At the optB88-vdW//rev-vdW-DF2 level, the surface reaction HCOOH_ads → CHOH_ads + O_ads on Ir(211) with 1.8 × 10¹⁴ cm⁻² of preadsorbed CH2CHCH2 (simulation cell of 1.09 nm² in the surface plane) (remark: the same calculation in rev-vdW-DF2 missed its lab check on clean surfaces' barriers; any barrier to entering the layer is left out) shows an apparent activation barrier, referenced to the gas-phase reactant of -0.42 eV.